Calculated properties

r2SCAN gives Be<sub>4</sub>CdS<sub>3</sub>Se<sub>2</sub> (R3m) a softest optical mode frequency at q = 0 (negative if unstable) of 46.32 1/cm, a relative permittivity ε<sub>r</sub> (electronic contribution, averaged over directions) of 5.398, a mean long-wavelength refractive index of 2.323 and an extraordinary minus ordinary refractive index of 0.073.
MACE-MPA-0 (machine-learned potential) predicts that C<sub>5</sub>Si<sub>9</sub> (R3m) has a softest optical mode frequency at q = 0 (negative if unstable) of 63.49 1/cm.
SevenNet-0 (machine-learned potential) predicts that ordered AlP<sub>0.25</sub>As<sub>0.75</sub> (Amm2) has a softest optical mode frequency at q = 0 (negative if unstable) of 87.65 1/cm.
MACE-MPA-0 (machine-learned potential) gives ordered TiSi<sub>0.625</sub>Ge<sub>0.375</sub> (C2/m) (remark: doubtful) a softest optical mode frequency at q = 0 (negative if unstable) of -68.42 1/cm.